## TaPt (space group Amm2)
MACE-MPA-0 (machine-learned potential) results
compression modulus: 245 GPa

## PbSn2ZnS4 (space group No. 8)
hybrid DFT (HSE06) results
compression modulus: 26 GPa

## Ba2AuP (space group R3m)
optB88-vdW results
compression modulus: 34 GPa

## CaNbOsGa (space group No. 216)
DFT-PBEsol results
compression modulus: 155 GPa

## TaCuGaAl (space group No. 47)
hybrid DFT (HSE06) results
compression modulus: 153 GPa

## BaHOAt (space group C2/m)
HSE03 results
compression modulus: 17 GPa

## CrCu5 (space group Cmmm)
PET-OMat-S (machine-learned potential) results
compression modulus: 128 GPa

## Pt6GaSb (space group No. 225)
DFT-PBEsol results
compression modulus: 234 GPa

## RuGa2 (space group No. 139)
DFT (r2SCAN) results
compression modulus: 181 GPa

## MgGePN (space group No. 24)
DFT-PBEsol results
compression modulus: 89 GPa

## KScS2 (space group P-3m1)
HISS results
compression modulus: 54 GPa

## In3P2As (space group No. 8)
GFN1-xTB (tight binding) results
compression modulus: 62 GPa

## In2SnTe (space group No. 122)
DFT-PBEsol results
compression modulus: 36 GPa

## NbHfS4 (space group No. 187)
rVV10 results
compression modulus: 47 GPa

## FeCoNi2 (space group No. 123)
hybrid DFT (HSE06) results
compression modulus: 164 GPa

## Ba2SrSc (space group F-43m)
MACE-MPA-0 (machine-learned potential) results
compression modulus: 15 GPa

## Ca2Fe3CoSi4 (space group No. 21)
DFT-PBEsol results
compression modulus: 119 GPa

## K2ZrWO6 (space group No. 225)
PET-MAD-S 1.6 (machine-learned potential) results
compression modulus: 165 GPa

## Zn5SSe3Te (space group No. 44)
Stillinger-Weber (force field) results
compression modulus: 77 GPa

## Ta2PtCu3 (space group No. 166)
PET-MAD-S 1.6 (machine-learned potential) results
compression modulus: 206 GPa

## BeAg2GeO4 (space group No. 82)
DFT-PBEsol results
compression modulus: 130 GPa

## TiMo2 (space group No. 69)
PET-OMAD-S (machine-learned potential) results
compression modulus: 195 GPa

## Hf3TiP4 (space group No. 156)
MACE-MPA-0 (machine-learned potential) results
compression modulus: 128 GPa

## Co3Ag2Ru3 (space group No. 156)
DFT-PBEsol results
remark: not the ground state
compression modulus: 214 GPa